{"compound": "CuO₄V", "space_group": "Imma", "system": "point defect Cr_V, Cr doping level: 25%", "method": "r2SCAN+rVV10", "density of states within about 0.4 eV of the Fermi energy [states/eV per atom]": 0.251, "spin polarisation near the Fermi level [%]": 30.64, "total spin moment per cell [Bohr magnetons]": 1.018, "largest local magnetic moment (spin contribution) [Bohr magnetons]": 0.330}
{"compound": "Mo₂TaW₃", "space_group": "Cm", "system": "point defect Zr_Ta, Zr doping level: 25%", "method": "r2SCAN", "remark": "doubtful: the average over energy may be far from the value at the Fermi level itself, and can even change the other way", "density of states within about 0.4 eV of the Fermi energy [states/eV per atom]": 0.417}
{"compound": "PdPtSi₂", "space_group": "P2₁/m", "system": "point defect Ge_Si (site 1 of 2), Ge doping level: 25%", "method": "rSCAN", "density of states within about 0.4 eV of the Fermi energy [states/eV per atom]": 0.249}
{"compound": "FeNi", "space_group": "R-3m", "system": "neutral O interstitial, 32-atom cell", "method": "r2SCAN+rVV10", "density of states within about 0.4 eV of the Fermi energy [states/eV per atom]": 0.794, "spin polarisation near the Fermi level [%]": -65.88, "largest local magnetic moment (spin contribution) [Bohr magnetons]": 2.816}
{"compound": "AuBiCuSn", "space_group": "Pmm2", "method": "LAK", "density of states within about 0.4 eV of the Fermi energy [states/eV per atom]": 0.408}
{"compound": "MoReSe₈W₂", "space_group": "Pmm2", "method": "rev-vdW-DF2", "density of states within about 0.4 eV of the Fermi energy [states/eV per atom]": 0.227}
{"compound": "CGeSi₄", "space_group": "Imm2", "method": "PBE", "density of states within about 0.4 eV of the Fermi energy [states/eV per atom]": 0.058}
{"compound": "Ta3NbS8", "system": "sheet", "method": "PBEsol", "density of states within about 0.4 eV of the Fermi energy [states/eV per atom]": 0.618, "highest phonon frequency at q = 0 for the cell used in the calculation [cm^-1]": 389.4}
{"compound": "CMoNTa", "space_group": "P3m1", "system": "point defect Sb_Ta (site 3 of 3), Sb doping level: 16.7%", "method": "PBEsol", "density of states within about 0.4 eV of the Fermi energy [states/eV per atom]": 0.360}
{"compound": "Ti3W3C5", "space_group": "Cm", "system": "V substituting for Ti (site 1 of 2), 1 in 9", "method": "PBEsol", "density of states within about 0.4 eV of the Fermi energy [states/eV per atom]": 0.375}
{"compound": "lanthanum aluminum germanide (LaAlGe)", "space_group": "I4₁md", "system": "point defect V_Ge⁰, supercell size: 30 atoms", "method": "PBEsol", "density of states within about 0.4 eV of the Fermi energy [states/eV per atom]": 0.406}
{"compound": "Pt₆SiTa₂", "space_group": "P6̄", "method": "PBEsol", "density of states within about 0.4 eV of the Fermi energy [states/eV per atom]": 0.556}
{"compound": "Hf₂SSe₂Te", "space_group": "P3m1", "system": "point defect I_Te, 1 of 4 replaced", "method": "r2SCAN+D3(BJ)-ATM", "remark": "doubtful", "density of states within about 0.4 eV of the Fermi energy [states/eV per atom]": 0.194}
{"compound": "Co₃Ge₂SiTi₃", "space_group": "P3", "method": "PW91", "density of states within about 0.4 eV of the Fermi energy [states/eV per atom]": 0.748}
{"compound": "PdPtS₂Te₂", "space_group": "Pm", "method": "PW91", "density of states within about 0.4 eV of the Fermi energy [states/eV per atom]": 0.358}
{"compound": "GePt₂Si", "space_group": "Pmn2₁", "method": "PBE", "density of states within about 0.4 eV of the Fermi energy [states/eV per atom]": 0.248}